Calculations on ZrTiSi2 in Pmn21 with DFT (PBE) yield a density of electronic states g(E) within roughly 0.2 eV on either side of the Fermi level of 0.302 states/eV per atom.
With HSE06@PBE, we obtain for Ba2AlNbO6 in #225 a computed minimum direct band gap of 4.871 eV.